CoMn2V in No. 123 was studied in r2SCAN, where its resistivity–mean free path product along the worst axis equals 15.1 ×10⁻¹⁶ Ω m² and its charge-current spin polarization Pj equals -4 %.
Within r2SCAN, SrEuCu2Sn4 in Amm2 is found to have a resistivity–mean free path product along the worst axis of 51.3 ×10⁻¹⁶ Ω m².
Zn2PtNiZr2Mg2 in No. 115 was studied in r2SCAN, where its resistivity–mean free path product along the worst axis equals 20.5 ×10⁻¹⁶ Ω m².
Within r2SCAN, Sn8AgPd2 in No. 12 is found to have a resistivity–mean free path product along the worst axis of 18.7 ×10⁻¹⁶ Ω m².